{"compound": "w-AlN", "system": "B_Al–Ge_Al pair, charge 0, spin 1/2, about C1 symmetry, nucleus: Ge with 4 N at 1.95 to 2.08 Å, part of the defect and with the most spin", "method": "PBEsol on HSE06 geometries", "remark": "this charge is never the stable one", "CQ(⁷³Ge) [MHz]": 17.3, "atomic spin population (Voronoi partitioning) [electrons]": 0.261}